SOGGA gives rhombohedral CsGeCl₃ (R3m) a calculated smallest direct gap of 1.071 eV.
DFT (PBEsol) predicts that Ti4ZrN4 (I4/m) (-1.5% biaxial strain in the (001) plane) has a volume of 10.6 Å³/atom.